DFT results

compound & space group & method & K$_{0}$ [GPa] \\
\hline
Ag$_{7}$Pt$_{3}$ & Amm2 & MACE-MPA-0 (machine-learned potential) & 113 \\